DFT results

According to GGA-PBEsol, LiHf2N3 [P-3m1, no. 164] has a bulk modulus of 149 GPa.

According to GGA-PBEsol, CaLi4P2 [R-3m, no. 166] has a bulk modulus of 47 GPa.

At the SevenNet-l3i5 (machine-learned potential) level, BaZn4Ge2Si [P4/mmm, no. 123] shows a bulk modulus of 51 GPa.

According to HSE06+D3(BJ), HfMoS3Te [P3m1, no. 156] has a bulk modulus of 54 GPa.

According to HSE, Au2NiGa [P4/mmm, no. 123] has a bulk modulus of 152 GPa.

According to GGA-PBEsol, In2BNSb2 [Cm, no. 8] has a bulk modulus of 67 GPa.

At the GFN1-xTB (tight binding) level, B3NP2 [Imm2] shows a bulk modulus of 208 GPa.

At the GGA-PBEsol level, Ti4NiPd [P4/mmm, no. 123] shows a bulk modulus of 155 GPa.

According to GGA-PBEsol, Hf3PtAl3Si2 [P-62m, no. 189] has a bulk modulus of 147 GPa.

At the r²SCAN level, Ti3SnO8 [C222, no. 21] shows a bulk modulus of 190 GPa.

According to GGA-PBEsol, Hf2Ir2BiSb [P-4m2] has a bulk modulus of 160 GPa.

According to HSE, RuPt2Al4 [R-3m, no. 166] has a bulk modulus of 181 GPa.

At the PET-OMat-S (machine-learned potential) level, NaSbTe2 [R3m, no. 160] shows a bulk modulus of 30 GPa.

According to MACE-MPA-0 (machine-learned potential), Na6B2AsP3 [R3, no. 146] has a bulk modulus of 30 GPa.

According to GGA-PBEsol, ZrAgIn2 [P4/mmm, no. 123] has a bulk modulus of 101 GPa.

According to HSE06+D3(BJ), Zr3Ti3Te4 [Amm2, no. 38] has a bulk modulus of 77 GPa.